amorphous InGaZnO4 with a low mass density of 5.24 g cm⁻³, Zn atom (bonded to 4 O; 3.17 Å from the defect) at an O vacancy (charge +2; the missing O was bonded to 2 In and 1 Zn; nearest metals In at 2.0 Å, In at 2.1 Å, Zn at 2.3 Å, Ga at 3.1 Å and Zn at 3.2 Å)
functional: HSE06 on r²SCAN geometries
remark: such values missed their lab check; a learned potential made the glass; includes a lasting rearrangement of the glass
quadrupole coupling C_Q of ⁶⁷Zn: 27.8 MHz

amorphous oxide with a metal composition of In:Ga:Zn = 1:1:2, Zn atom (bonded to 4 O; 2.48 Å from the defect) at interstitial H (charge -1; as a hydroxyl; nearest metals Zn at 2.5 Å, Zn at 2.6 Å, Ga at 2.9 Å, In at 3.4 Å and Ga at 3.5 Å)
functional: r2SCAN
remark: such values missed their lab check; a learned potential made the glass; metals trap two of the electrons, and in HSE06 such forms are almost never as stable as charge +1
quadrupole coupling C_Q of ⁶⁷Zn: 23.3 MHz
field-gradient asymmetry η: 0.22

amorphous Ga-Zn oxide (Ga:Zn = 1:2), Zn atom (bonded to 4 O; 2.42 Å from the defect) at interstitial H (charge -1; as a hydroxyl; nearest metals Zn at 2.4 Å, Ga at 2.4 Å, Zn at 2.4 Å, Zn at 2.7 Å and Zn at 2.7 Å)
functional: HSE06 on r²SCAN geometries
remark: such values missed their lab check; a learned potential made the glass; metals trap two of the electrons, and in HSE06 such forms are almost never as stable as charge +1
quadrupole coupling C_Q of ⁶⁷Zn: -12.7 MHz

amorphous oxide with a metal composition of In:Ga:Zn = 4:1:1, Zn atom (bonded to 4 O; 2.54 Å from the defect) at an O vacancy holding one H (charge -1; as H on metal; the missing O was bonded to 2 In, 1 Ga and 1 Zn; nearest metals Zn at 1.8 Å, In at 1.8 Å, Zn at 2.5 Å, In at 2.7 Å and In at 3.5 Å)
functional: LAK on r²SCAN geometries
remark: such values missed their lab check; a learned potential made the glass; it may ionize in a larger cell; metals trap two of the electrons, and in HSE06 such forms are almost never as stable as charge +1
quadrupole coupling C_Q of ⁶⁷Zn: 44.2 MHz